Calculated properties

spiroffite-type Co2Te3O8
functional: r2SCAN+U
density ρ: 5.46 g/cm³
energy above the convex hull of competing phases: -25 meV atom⁻¹

cubic Fe2BeSi (space group Fm-3m), spin polarisation off
functional: r²SCAN
density ρ: 6.50 g/cm³
cohesive energy per atom: 4.58 eV/atom
electronic DOS g(EF): 1.061 per eV per atom

orthorhombic Cs2LiSb (space group Cmcm)
functional: derived from AFQMC on cohesion (with the RPA's size correction)
correlation part of the cohesive energy: 1.08 eV/atom

Ti6PdGe (space group Pm-3)
functional: r²SCAN
shear modulus G: 62 GPa
elastic modulus: 162 GPa